DFT results

GGA-PBEsol gives Ga2Al4N3P3 in Cm (+2% biaxial strain in the (100) plane, other dimensions held) a strain energy of 10.41 meV/atom and an average in-plane normal stress (+ tensile, − compressive) of 5.417 GPa.
r2SCAN-L predicts that Au2InSn in Pmmn (initial space group Pmmn) has an electronic density of states near the Fermi level (within about 0.2 eV) of 0.335 states/eV per atom.